ωB97M-V//ωB97X-D3(BJ) gives the gas-phase reaction WF6 + Si(OH)(OSiH3)3 → W(OH)F5 + SiF(OSiH3)3 (second reactant: a molecular model of a lone silanol; surface modeled: silica) an Eckart κ(T) for the highest transition state at T = 100 °C of 1, an Eckart κ(T) for the highest transition state at T = 200 °C of 1, an Eckart κ(T) for the highest transition state at T = 300 °C of 1 and an Eckart κ(T) for the highest transition state at T = 400 °C of 1.

ωB97M-V//ωB97X-D3(BJ) predicts that the gas-phase abstraction Sc(Me-amd)Cp2 + CH3 → Sc(CH3NC(CH3)NCH2)Cp2 + CH4 (Me-amd: N,N'-dimethylacetamidinate) has an Eckart κ(T) for the highest transition state at T = 100 °C of 4.2, an Eckart κ(T) for the highest transition state at T = 200 °C of 2.4, an Eckart κ(T) for the highest transition state at T = 300 °C of 1.8 and an Eckart κ(T) for the highest transition state at T = 400 °C of 1.5.

ωB97M-V//ωB97X-D3(BJ) gives the gas-phase insertion VOCl3 + SiF2 → VO(SiClF2)Cl2 an Eckart κ(T) for the highest transition state at T = 100 °C of 1, an Eckart κ(T) for the highest transition state at T = 200 °C of 1, an Eckart κ(T) for the highest transition state at T = 300 °C of 1 and an Eckart κ(T) for the highest transition state at T = 400 °C of 1.

ωB97M-V//ωB97X-D3(BJ) predicts that the gas-phase protolysis PtCl2(CO)2 + (CH3)2NNH2 → Pt(CH3N(CH3)NH)Cl(CO)2 + HCl has an Eckart κ(T) for the highest transition state at T = 100 °C of 1, an Eckart κ(T) for the highest transition state at T = 200 °C of 1, an Eckart κ(T) for the highest transition state at T = 300 °C of 1 and an Eckart κ(T) for the highest transition state at T = 400 °C of 1.

ωB97M-V//ωB97X-D3(BJ) predicts that the gas-phase oxidative addition WCp2 + HF → WHCp2F has a triplet-path quantum tunneling correction factor (Eckart method, highest TS, T = 100 °C) of 1.6, a triplet-path quantum tunneling correction factor (Eckart method, highest TS, T = 200 °C) of 1.3, a triplet-path quantum tunneling correction factor (Eckart method, highest TS, T = 300 °C) of 1.2 and a triplet-path quantum tunneling correction factor (Eckart method, highest TS, T = 400 °C) of 1.2.

ωB97M-V//ωB97X-D3(BJ) gives the reaction of Ni(CH<sub>2</sub>CHCH<sub>2</sub>)<sub>2</sub> with CH<sub>3</sub>SH to form Ni(CH<sub>2</sub>CHCH<sub>2</sub>)(CH<sub>3</sub>S) and CH<sub>3</sub>CHCH<sub>2</sub> in the gas phase an Eckart κ(T) for the highest transition state at T = 100 °C of 2.2, an Eckart κ(T) for the highest transition state at T = 200 °C of 1.7, an Eckart κ(T) for the highest transition state at T = 300 °C of 1.4 and an Eckart κ(T) for the highest transition state at T = 400 °C of 1.3.

ωB97M-V//ωB97X-D3(BJ) predicts that the reaction of WO<sub>2</sub>ClI with HI to form WO<sub>2</sub>I<sub>2</sub> and HCl in the gas phase has an Eckart κ(T) for the highest transition state at T = 100 °C of 1.3, an Eckart κ(T) for the highest transition state at T = 200 °C of 1.2, an Eckart κ(T) for the highest transition state at T = 300 °C of 1.1 and an Eckart κ(T) for the highest transition state at T = 400 °C of 1.1.

ωB97M-V//ωB97X-D3(BJ) predicts that the gas-phase reaction of (η5-C5H5)Ni(NO) with CH<sub>3</sub>OH to form Ni(CH<sub>3</sub>O)(NO) and C5H6 (remark: spin-contaminated) has an Eckart κ(T) for the highest transition state at T = 100 °C of 1, an Eckart κ(T) for the highest transition state at T = 200 °C of 1, an Eckart κ(T) for the highest transition state at T = 300 °C of 1 and an Eckart κ(T) for the highest transition state at T = 400 °C of 1.